According to GGA-PBE, TiZrSi2O8 (I-4m2) has a crystallographic density D_x of 4.214 g cm⁻³, a mean nearest-neighbor separation of 1.713 angstrom, a lattice constant a of 6.532 angstrom, a unit-cell parameter c of 5.972 angstrom and a mean bond length between the Ti site and its 8 nearest neighbours of 2.141 angstrom.
According to GGA-PBE, ZrS2 (Fm-3m) has a crystallographic density D_x of 4.202 g cm⁻³, a mean nearest-neighbor separation of 2.712 angstrom, a lattice constant a of 6.262 angstrom and a mean bond length between the S site and its 4 nearest neighbours of 2.712 angstrom. Experimentally, ZrS2 (P-3m1) has a density of 3.82 g/cm³ (pycnometry).
At the GGA-PBEsol level, ZrRuSi2 (Pmc21) shows a crystallographic density D_x of 6.643 g cm⁻³, a mean nearest-neighbor separation of 2.487 angstrom, a lattice constant a of 3.029 angstrom, a b lattice parameter of 7.055 angstrom, a unit-cell parameter c of 5.812 angstrom and a mean bond length between the Ru site and its 6 nearest neighbours of 2.455 angstrom.
At the GGA-PBEsol level, Ba2BiSbO6 (P4/mmm) shows a crystallographic density D_x of 7.362 g cm⁻³, a mean nearest-neighbor separation of 2.282 angstrom, a lattice constant a of 4.298 angstrom, a unit-cell parameter c of 8.564 angstrom and a mean bond length between the Sb site and its 2 nearest neighbours of 2.010 angstrom.
At the GGA-PBE level, YIn3Al2N6 (Cm) shows a crystallographic density D_x of 5.499 g cm⁻³, a mean nearest-neighbor separation of 2.007 angstrom, a lattice constant a of 11.45 angstrom, a b lattice parameter of 3.423 angstrom, a unit-cell parameter c of 9.704 angstrom and a lattice angle β of the conventional cell of 114.9 degrees.
At the GGA-PBEsol level, Cs2LiIrC6N6 (Fm-3m) ((001) in-plane biaxial strain of +1.2%) shows a crystallographic density D_x of 3.325 g cm⁻³, a mean nearest-neighbor separation of 1.616 angstrom, a d_min(C–first shell) of 1.172 angstrom, a first-shell C bond distance (max.) of 1.174 angstrom and an out-of-plane strain normal to (001) of -0.644 %.
At the GGA-PBE level, TiCoAl2 (P4/mmm) shows a crystallographic density D_x of 4.808 g cm⁻³, a mean nearest-neighbor separation of 2.560 angstrom, a lattice constant a of 2.835 angstrom, a unit-cell parameter c of 6.909 angstrom and a mean bond length between the Al site and its 12 nearest neighbours of 2.715 angstrom.
According to GGA-PBEsol, AlBNAs (R3m) has a crystallographic density D_x of 4.248 g cm⁻³, a mean nearest-neighbor separation of 1.791 angstrom, a lattice constant a of 3.249 angstrom, a unit-cell parameter c of 16.26 angstrom and a mean bond length between the As site and its 3 nearest neighbours of 2.048 angstrom.